- clean W(110), reaction [C2H5O]* + MoCl5 → Cl* + [C2H5O]MoCl4 at a full inhibitor layer of ethanol (bound by EtOH → C2H5O* + ½ H2; 6.7 per nm²), A = 1.48 nm², P = 10 Pa: transition-state theory on r2SCAN+rVV10 (remark: not checked against measurements; a lower path may exist; each molecule is taken to wait as the bound ion; from a constrained structure, not a true saddle; other bonds change too; with estimated vibrations) log10 k_r (reverse reaction, k_r in s⁻¹) at 400 °C 4.1